{"compound": "Mg9LaY2", "space_group": "R-3m", "system": "Sr substituting for La, 1 in 4", "method": "PBEsol", "DOS within ~0.4 eV of EF [states/eV per atom]": 0.886}
{"compound": "Rh2Zn4GeSi", "space_group": "P-6m2", "method": "PBEsol", "volume [Å³ per atom]": 14.6}
{"compound": "Nb2MoVS8", "space_group": "Pmm2", "system": "arsenic-on-sulfur substitution (next to 1 Mo and 2 Nb), x_As = 6.25%", "method": "HSE06+D3(BJ)", "remark": "doubtful: the cells may be in different spin or electronic states, so their differences needn't come from the stated change", "net spin magnetic moment per cell [μ_B]": 5}
{"compound": "CaPt3PdB", "space_group": "P6/mmm", "system": "indium-on-palladium substitution, 1 out of 6", "method": "r2SCAN+SOC", "DOS within ~0.4 eV of EF [states/eV per atom]": 0.357}
{"compound": "Mo2C (dimolybdenum carbide)", "space_group": "P-31m", "system": "lead-on-molybdenum substitution, 1 out of 18", "method": "HSE06", "substitution energy [eV]": 4.30}
{"compound": "Pb5S4Te", "space_group": "Immm", "method": "r²SCAN", "harmonic mean of the directional hole effective masses [m_0]": 0.128}
{"compound": "CuRuBr6", "space_group": "C2/m", "method": "r2SCAN+D3(BJ)", "remark": "doubtful", "magnetic moment per atom [μ_B/atom]": 0.38}
{"compound": "Ba2PdSe", "space_group": "R-3m", "system": "(11-20) surface, 6.8 Å film", "method": "mBEEF", "conduction band minimum below the vacuum level [eV]": 2.65}
{"compound": "LaZnIn", "space_group": "P31m", "system": "gallium-on-zinc substitution (next to 3 In and 6 La), 1 out of 9", "method": "PBEsol", "substitution energy [eV]": -0.53}
{"compound": "HfTiN", "space_group": "P3m1", "system": "neutral vacant hafnium site, 27 atoms/cell", "method": "r²SCAN", "avg. 1NN radial relaxation around the defect (+ outward, − inward) [Å]": 0.100, "maximum host-atom displacement [Å]": 0.100}
{"compound": "Sr4Ni4Sn2Si5Ge", "space_group": "Cm", "method": "HSE06", "remark": "doubtful: it includes the strain energy of another functional's geometry", "formation energy from the elements [eV atom⁻¹]": -0.47}
{"compound": "Hf2Ga2Al(1 0 0)", "space_group": "Fdd2", "system": "4.7 Å thick film", "method": "PET-OMAD-S (machine-learned potential)", "E_surf [J/m2]": 1.73}
{"compound": "Hf3Sc3Mn2Ru4", "space_group": "I4/mmm", "method": "r²SCAN", "remark": "doubtful: it includes the strain energy of another functional's geometry", "formation energy from the elements [eV atom⁻¹]": -0.52}
{"compound": "Y2PtAs2", "system": "(11-20) film, about 8 Å thick (on the ordered crystal's own axes), with Ni for the outermost Pt", "method": "HSE06", "computed lowest direct bandgap [eV]": 0.371}
{"compound": "Sr3PdSn3Bi2", "system": "(10-10) surface slab, approximately 14 Å thick, indexed in the ordered unit cell, with Eu on the outermost Sr sites", "method": "HSE06", "DOS within ~0.2 eV of EF [states/eV per atom]": 0.245, "spin polarization P close to the Fermi level [%]": -2.20, "maximum local spin moment [μ_B]": 6.967}
{"compound": "TaWReS6", "space_group": "Cm", "system": "sheet, 3 layers", "method": "rVV10", "cleavage energy Ecl [J/m2]": 0.48}